Calculated properties

NaSr3Sb2H (space group Immm), (010) surface, 12.2 Å film by PBEsol → ionization energy 2.5 eV
Zn₃CdMgTe₅ (space group Imm2), (1 0 0) surface plane, 4.4 Å thin film by PBEsol → ionization energy 5.4 eV
Sn₃MgO₄ (space group C2/m), 2D sheet, 1-layer-thick film by LDA → ionization energy 5.1 eV
Al₄CdSb₄S (space group R3m), (112̄0) surface plane, 6.5 Å thin film by WC → ionization energy 4.9 eV
AlAgS₂ (space group Pna2₁), (1 0 0) surface plane, 9.9 Å thin film by OFR2 → ionization energy 5.9 eV
Cu2NiAsS4 (space group I-42m), (100) surface, 10.4 Å film by HISS → ionization energy 5.7 eV
CdHgZnS3 (space group P21), (100) surface, 12.0 Å film by PBEsol → ionization energy 5.8 eV
NiNaO₂ (space group Pmmn), (1 0 0) surface plane, 5.6 Å thin film by r2SCAN → ionization energy 4.2 eV
SnGeSe2 (space group P21/m), sheet, 2 layers by r2SCAN+rVV10 → ionization energy 4.8 eV
InAlSe2 (space group I4/mcm), (100) surface, 4.1 Å film by r2SCAN → ionization energy 5.6 eV
InCdPSe (space group R3m), (112̄0) surface plane, 8.4 Å thin film by EV93 → ionization energy 5.2 eV
Ti₂HfSiO₈ (space group Cmm2), (0 1 0) surface plane, 9.7 Å thin film by r2SCAN → ionization energy 7.2 eV